Computed values

Calculations on Si5C (Imm2) (at 3 GPa) with PBEsol (remark: doubtful) yield an e-ph coupling constant of 0.215 and a mean free path of electrons at 300 K of 12.04 nm.
Calculations on tetragonal Zr<sub>2</sub>Cu<sub>2</sub>Ag<sub>2</sub>InAl (P-4m2) (on the lattice of Zr2Pd2Ag2InAl) with r²SCAN yield an electron-phonon resistivity at 300 K of 26.8 μΩ cm.
With r2SCANh, we obtain for cubic Cs<sub>2</sub>NaIrCl<sub>6</sub> (Fm-3m) (+1.6% uniaxial strain along [110], other dimensions held) a calculated VBM–CBM gap of 2.81 eV.
With PBEsol, we obtain for hexagonal Ti<sub>3</sub>Cu<sub>3</sub>SiGe<sub>2</sub> (P-62m) (on the lattice of Sc3Cu3SiGe2) (remark: doubtful) an electron-phonon resistivity at 300 K of 203.1 μΩ cm.